DFT results

Task: estimate the r2SCAN result for MgMnS4Ti(121) [Imma].
Answer: E_surf 0.54 J/m^2

Q: What does r2SCAN give for Ca2SrZn4(001) [Immm]?
A: The E_surf is 0.52 J/m^2.

Q: What does r2SCAN+rVV10 give for O6SnTi2(21-31) [P-31m]?
A: The E_surf is 1.38 J/m^2.

Q: What does r2SCAN give for BiMg2O6P(101) [Pnma]?
A: The E_surf is 1.06 J/m^2.

Q: What does r2SCAN give for the (201) surface of Ti2V3C4 [C2/m]?
A: The E_surf is 2.29 J/m^2.

Task: estimate the r2SCAN result for monoclinic double perovskite MnO6Sr2Te(011).
Answer: E_surf 1.16 J/m^2

Task: estimate the r2SCAN result for the (310) surface of Y11Ag4In9 [Cmmm].
Answer: E_surf 1.20 J/m^2

Task: estimate the r2SCAN+rVV10 result for CdMgSeTe(11-20) [R3m].
Answer: E_surf 0.43 J/m^2

Task: estimate the r2SCAN result for Br7Mn2Rb3(110) [I4/mmm].
Answer: E_surf 0.20 J/m^2

Q: What does r2SCAN give for wurtzite-stannite Cu2HgS4Si(010)?
A: The E_surf is 0.22 J/m^2.

Q: What does r2SCAN give for the (11-1) surface of K2PaF7 [C2/c]?
A: The E_surf is 0.26 J/m^2.

Q: What does r2SCAN+rVV10 give for Nb2O11Sr6(2-10) [P1]?
A: The E_surf is 1.18 J/m^2.